{"compound": "SiO2(101) surface in the α-cristobalite phase with a silanol number of 4.9 OH/nm² (single silanols)", "system": "etch step (*O)3SiF + SF4(g) → (*O)2SiF2 + *OSF3 (SF4 breaking the Si-O back bond), 1.63 nm² cell", "method": "r²SCAN+rVV10", "pre-reaction highest occupied energy level of the slab with respect to vacuum [eV]": -8.21, "vacuum-referenced lowest unoccupied eigenvalue of the slab prior to the step [eV]": -1.53, "change in the slab's outward dipole per simulation cell on going from the unreacted surface to the saddle point [e Å]": 0.08}
{"compound": "clean RuAl(110) surface", "system": "surface Ru atom (bonded to H, 6 Al and 4 Ru, and to C and Pt of the adsorbate; 0.2 Å above the adsorbate-free surface's top heavy atom) beside reacted Pt(MeCp)Me3 (split into C8H12Pt (on Al and Ru), CH3 (on Al and Ru) and H (on Ru)), coverage 1.00 per nm²", "method": "r²SCAN+rVV10", "remark": "other products may be lower", "d(Ru–H) [Å]": 1.79, "smallest bonded Ru–Al distance [Å]": 2.59, "distance from Ru to its farthest bonded Al neighbor [Å]": 2.77, "minimum bond distance r_min(Ru–Ru) [Å]": 3.03, "d_max(Ru–Ru) [Å]": 3.16, "ruthenium–carbon bond distance to the adsorbate [Å]": 2.09}
{"compound": "Mo(110), with half a layer of O in threefold hollows (2×1)", "system": "Si atom (bonded to 2 H and 2 I) of intact adsorbed SiH2I2, coverage 0.89 per nm²", "method": "PBEsol ΔSCF on r²SCAN+rVV10 geometries", "remark": "not checked against measurements; at best metastable, as a reacted form is lower", "Si 2p3/2 core-level shift (CLS) referenced to Si with 2 H and 2 I neighbors in the free SiH2I2 molecule, with the adsorbate-free substrate's work function added [eV]": -1.50}
{"compound": "amorphous phase of InGaZnO4 (270 K/ps quench)", "system": "O atom (bonded to 2 In, 1 Ga and 1 Zn; 3.43 Å from the defect) at an O vacancy (charge +2; the missing O was bonded to 3 In and 1 Ga; nearest metals In at 2.0 Å, In at 2.2 Å, Ga at 2.8 Å, In at 2.8 Å and In at 3.5 Å)", "method": "HSE06 on r²SCAN geometries", "remark": "such values missed their lab check; a learned potential made the glass; the structure isn't a minimum in HSE06; includes a lasting rearrangement of the glass", "¹⁷O quadrupole coupling constant (C_Q) [MHz]": 4.09}
{"compound": "diamond-cubic C Σ17 (530)/[001] symmetric tilt GB", "method": "r2SCAN meta-GGA", "remark": "not checked against measurements", "W_sep [J/m^2]": 7.88}
{"compound": "bare Ru(0001)", "system": "surface Ru atom (bonded to 9 Ru, and to S of the adsorbate; level with the adsorbate-free surface's top heavy atom) beside reacted thiophene (rearranged), coverage 0.99 per nm²", "method": "r²SCAN on r²SCAN+rVV10 geometries", "remark": "other products may be lower", "Bader atomic charge q(Ru) in the electronic ground state [e]": 0.05, "Bader charge of Ru with the core hole (hole charge included) [e]": -0.25}
{"compound": "TS for the homogeneous vapor-phase exchange of ligands that converts Nb(CH3O)5 and Si2H6 into NbH(CH3O)4 and CH3OSiH2SiH3", "system": "singlet path", "method": "ωB97X-D3(BJ)", "imag. freq. (abs. value) [cm^-1]": 97, "length of the extra niobium-silicon bond connecting the two reaction partners [Å]": 2.97, "MBO(Nb–Si) for the additional bond between reactants 1 and 2": 0.23, "net Hirshfeld charge on the first reactant moiety [e]": 0.20}
{"compound": "m-HfO2", "system": "Au_{i} defect, net spin 0 μB at charge +1 and 1 μB at charge 0", "method": "DD-r²SCAN", "remark": "one charge is never the lowest (negative U); such values missed their lab check", "0 K emission peak width (FWHM) for capture of a CBM electron by the +1 charge state [eV]": 0.54}
{"compound": "SrTiO3 in the perovskite structure with 1 H_i and 1 Ti-site Y per 4 f.u.", "system": "lowest arrangement found, stress-free, space group P1", "method": "DFT (PBEsol)", "remark": "not checked against measurements", "lowest zone-center optical phonon frequency of the 21-atom cell without LO-TO splitting [cm^-1]": 60, "max. optical phonon freq. at Γ (21-atom cell, no NAC) [cm^-1]": 2474}
{"compound": "amorphous Al2O3 with 7.2 OH per 100 Å² of surface", "system": "reaction GeH4 → GeH3* + H*, 1.11 nm² cell", "method": "r²SCAN+rVV10", "remark": "one patch of a glass that a learned potential made; the slab has a lower form", "atoms-in-molecules (AIM) charge of the reacting O atom at the transition state [e]": -1.47, "atoms-in-molecules (AIM) charge of the reacting Al atom at the transition state [e]": 2.56, "atoms-in-molecules (AIM) charge of the reacting Ge atom at the transition state [e]": 1.57, "atoms-in-molecules (AIM) charge of the reacting H atom at the transition state [e]": -0.67}
{"compound": "β-Si3N4", "space_group": "P63/m", "system": "Al on Si's site next to a vacancy of N, in its lowest form at each charge", "method": "r2SCAN meta-GGA", "remark": "not checked against measurements", "relaxation volume in charge state 0 [Å^3]": -0.1, "slope of the defect formation energy versus biaxial strain in the (001) plane (tensile positive) for charge state 0 [meV/%]": 50, "dE_f/dε for uniaxial stress ∥ [100] (ε > 0 in tension, q = 0, min. over orientations) [meV/%]": -10, "strain sensitivity of the defect formation energy under [100] uniaxial tensile stress, signed maximum over orientations (q = 0) [meV/%]": 35}
{"compound": "amorphous Si2N2O with 1.7 NH2, 3.4 OH and 3.4 NH per nm²", "system": "reaction Ru(tmm)(CO)3 → Ru(tmm)(CO)2* + CO (Ru(tmm)(CO)3 = tricarbonyl(trimethylenemethane)ruthenium) at a full inhibitor layer of (dimethylamino)trimethylsilane (bound by SiMe3(NMe2) + H* → SiC3H9* + C2H7N; 2.5 per nm²), 1.18 nm² cell, gas at 10 Pa", "method": "transition-state theory on r²SCAN+rVV10", "remark": "not checked against measurements; a spectator ligand has slipped on or left its metal; from a constrained structure, not a true saddle; its edge-sharing tetrahedra may be unusually reactive; one patch of a glass that a learned potential made; the slab has a lower form; with estimated vibrations", "Arrhenius activation energy of the reaction from the adsorbed state at 250 °C [eV]": 2.78, "log10(A / s⁻¹) for the reaction from the adsorbed state at 250 °C": 13.7, "decadic logarithm of the rate coefficient in s⁻¹ for reaction out of the adsorbed state at 250 °C": -13.1, "log10(k_rev/s⁻¹) at 250 °C": 10.9, "log10 of the reactive sticking coefficient at 250 °C": -27.1}
{"compound": "electron-attachment-induced NH2 loss from gas-phase Ge(NH2)4 giving Ge(NH2)3⁻", "method": "r²SCAN-D4//ωB97X-D3(BJ)", "remark": "not checked against measurements", "thermochemical reaction threshold ΔE(0 K) [eV]": 2.10}
{"compound": "monoclinic ZrO2", "space_group": "P21/c", "system": "Re on Zr's site, net spin 0 μB at charge +3 and 1 μB at charge +2", "method": "HISS", "remark": "this method missed its lab check", "(+3/+2) charge transition level above the VBM [eV]": 1.65, "(+3/+2) charge transition level below the CBM [eV]": 4.49}
{"compound": "wurtzite Al0.67Sc0.33N with Ga on 16.7% of the cation sites", "system": "(0001) film at -3% biaxial strain, one quasi-random Al24Sc16Ga8N48 cell, single domain", "method": "DFT (PBEsol)", "remark": "the same calculation in r2SCAN+rVV10 missed its lab check", "effective d33 of a film clamped by its substrate, along the film normal [pm/V]": 4.75}
{"compound": "diamond cubic Si", "space_group": "#227", "system": "In_{Si} defect, charge 0, spin 1/2, about Cs symmetry, nucleus: Si with 3 Si at 2.33 Å and 1 In at 2.60 Å, with the most spin", "method": "DD-PBE0 on HSE06 geometries", "remark": "the cell is far too small for this state", "spin-up minus spin-down electron count in the atom's Voronoi cell [electrons]": 0.119}
{"compound": "clean W(110) surface", "system": "reaction MoCl5 → MoCl4* + Cl* at a full inhibitor layer of 1-hexyne (bound by BuCCH → C6H9* + ½ H2; 5.4 per nm²), less one molecule per cell,, 1.48 nm² cell, gas at 10 Pa", "method": "transition-state theory on r²SCAN+rVV10", "remark": "not checked against measurements; an unconfirmed saddle; other bonds change too; the adsorbed precursor is ionized, so this holds only at about one per cell; the inhibitors move aside, over an unknown barrier; the top may be a constrained point on the way into the layer; with estimated vibrations", "Arrhenius activation energy of the reaction from the adsorbed state at 400 °C [eV]": 0.45, "log10(A / s⁻¹) for the reaction from the adsorbed state at 400 °C": 11.4, "decadic logarithm of the rate coefficient in s⁻¹ for reaction out of the adsorbed state at 400 °C": 8.0, "log10 of the forward rate per site in s⁻¹ at 400 °C, ignoring the reverse reaction": 3.8}
{"compound": "SiH2N(C(CH3)(NCH3))(CH3) adsorbed on Ni/Si-terminated NiSi(111)", "method": "optB88-vdW//rev-vdW-DF2", "remark": "the same calculation in rev-vdW-DF2 missed its lab check", "ΔE_form (ref. CH4(g), NH3(g), SiH4(g), H2(g)) [eV]": 1.70}
{"compound": "Σ19 (331)[1-10] symmetric tilt grain boundary in CsCl-type IrAl", "method": "RPBE", "remark": "not checked against measurements", "excess energy of the grain boundary per unit area [J/m^2]": 1.403}
{"compound": "polar orthorhombic HfO2 (space group 29) with cation-site La at 12.5% and compensating O vacancies on 3.12% of the O sublattice", "system": "(001) film at -2% biaxial strain, one quasi-random Hf28La4O62 cell", "method": "r2SCAN meta-GGA", "remark": "not checked against measurements; the polar phase is strongly distorted", "theoretical electronic band gap (counting any defect levels) [eV]": 4.47}
{"compound": "Pt-terminated I4/mmm Pt2Si(101) with a flat, clean surface", "system": "cut with its top layer 0.82 Å above the next (Si) layer, primitive surface cell", "method": "PBEsol with spin–orbit coupling + Boltzmann transport", "remark": "the same calculation in r2SCAN missed its lab check on pure metals", "diffuse scattering fraction 1 - p (0 for specular scattering)": 0.738, "one surface's contribution to (ρ − ρ_0)d in a thick film, averaged over all current directions [μΩ cm nm]": 20.13, "thickness-normalized surface resistivity contribution, Δρ·t per surface, thick film, [010] current direction [μΩ cm nm]": 17.94, "thickness-normalized surface resistivity contribution, Δρ·t per surface, thick film, [10-1] current direction [μΩ cm nm]": 22.38, "non-specularity 1 − p of electron scattering, unrelaxed geometry (0 if specular)": 0.718, "surface-scattering contribution to the resistivity–thickness product per surface, thick-film limit, for fully diffuse scattering (p = 0) [μΩ cm nm]": 27.26}
{"compound": "the aqueous cleavage of the Y-O bond of Y(OH)2(H2O)-OSi(OH)3 (a cluster model of a silicate of Y) by HF", "system": "3 further explicit waters, etchant at 1 mol/L, a path on which the metal first binds the new group", "method": "PBE0-D3(BJ)/SMD//B3LYP-D4", "remark": "this method missed its lab check; the change with temperature is unreliable; the metal has fewer neighbors than in many solids, so may react far more easily than its film; the metal may hold too few waters; ωB97M-V's barriers on metals are below measured ones; forms with a further bridge, which can be much lower, were left out", "log10 of the reaction rate per bond in 1/s from the Eyring equation at 80 °C with 1 M etchant": 7.2}